crystal & symmetry & case & theory & remark & result & experiment \\
\hline
monoclinic Pt₄Sn & C2/c & neutral vacant tin site, simulation box of 30 atoms & HSE06 hybrid DFT & - & DOS near EF (about ±0.4 eV) 0.448 states/eV per atom & - \\
Heusler TiCo₂Al & - & - & GGA-PBEsol & - & magnetic moment 0.24 Bohr magnetons per atom & saturation moment per atom = 0.185 μB (L2_1 Heusler) \\
monoclinic ordered Cs₂Cd₀.₅Zn₀.₅Pb & C2/m & cadmium-site silver, 1 out of 4 & BEEF-vdW & doubtful: the moment doesn't fit the electron count, so bands are partly filled on this k-mesh & net magnetic moment of the simulation cell (spin only) 0.776 μ_B; maximum local spin moment 0.082 μ_B & - \\
V5BGe3 & P63/mcm & C substituting for B, 1 in 4 & r2SCAN meta-GGA & - & unit-cell parameter a 7.292 Å; unit-cell parameter c 4.911 Å; ⟨dNN⟩ (dopant site, 6-fold coordination) 2.086 Å; relative change in volume per atom -0.145 % & - \\
tetragonal K₂HgGeSe₄ & I-42m & (100) surface, 7.9 Å thick layer & r2SCAN meta-GGA & - & conduction band minimum below the vacuum level 3.41 eV & - \\
tetragonal Cs₂TeCl₄I₂ & I4/mmm & (101) surface, 6.3 Å thick layer & r2SCAN+D3(BJ)-ATM & - & E_vac − E_VBM 6.00 eV & - \\
monoclinic Li₂ZnSnSe₄ & Pc & selenium-site tellurium (site 2 of 4), 1 out of 16 & AK13 & - & calculated width of the largest electronic gap close to EF 2.506 eV; calculated HOMO-LUMO energy gap ΔEHL 2.506 eV & undoped Li2ZnSnSe4 (monoclinic, Pc): band gap = 1.87 eV \\
hexagonal Ni₂Cu₃Al₃ & P-62m & neutral carbon in an interstitial position, simulation box of 24 atoms & HSE06 hybrid DFT & - & DOS near EF (about ±0.4 eV) 0.264 states/eV per atom & - \\
trigonal Li₂PdI₆ & P-31m & ultrathin sheet, 2 ML & rVV10 & - & conduction band minimum below the vacuum level 5.58 eV & - \\
Bi2S3O12 & C2/c & Ti substituting for Bi, 1 in 4 & r2SCAN+D3(BJ) & - & net magnetic moment of the simulation cell (spin only) 1 μ_B & - \\
PtPd₂Te₆ & - & (11-20)-cut slab, film thickness ca. 10 Å, Miller–Bravais indices {10-10} in the hexagonal parent, Se substitution at the outermost Te positions & r2SCAN meta-GGA & - & workfunction 5.34 eV & - \\
Nb6WPd & I4/mmm & (100) surface, 6.9 Å film & r2SCAN meta-GGA & - & workfunction 4.36 eV & - \\
tetragonal LaIr₂In₂ & I4/mmm & (100) surface, 4.3 Å thick layer & r2SCAN+SOC & - & workfunction 3.81 eV & - \\
cubic Cd₆SnO₈ & Fm-3m & neutral interstitial tin, 30-atom cell, μi = μi(pure element) & DFT-LDA & - & formation enthalpy 1.16 eV & - \\
monoclinic Sc₃IrGa₃ & C2/m & - & GGA-PBEsol & - & DOS near EF (about ±0.4 eV) 0.708 states/eV per atom & - \\
BaPt2Al2 & I4/mmm & (101) surface, 8.0 Å film & WC & - & workfunction 3.67 eV & - \\